DFT results

| Crystal | Space group | Case | Functional | Result |
|---|---|---|---|---|
| RbFe2S3 | Cmcm | +1.6% uniaxial strain along [100] | GGA-PBEsol | N(E) within ~0.4 eV of EF 0.653 states/eV per atom; near-EF spin polarization -7.39 %; largest local magnetic moment (spin contribution) 0.334 μ_B |
| ordered Sn0.4375Ge0.1875Si0.375 | Pm | (010)-plane biaxial strain: +1.5% | GGA-PBEsol | N(E) within ~0.4 eV of EF 0.189 states/eV per atom; energy relative to the unstrained structure 3.723 meV atom⁻¹; mean in-plane stress σ∥ (positive = tensile) 1.637 GPa |
| Pt6STe5 | Cm | - | GGA-PBE | N(E) within ~0.4 eV of EF 0.468 states/eV per atom |
| CdMn3Te4 | P-3m1 | spins ferromagnetic | GGA-PBE | N(E) within ~0.4 eV of EF 0.621 states/eV per atom; near-EF spin polarization -1.45 %; largest local magnetic moment (spin contribution) 4.062 μ_B |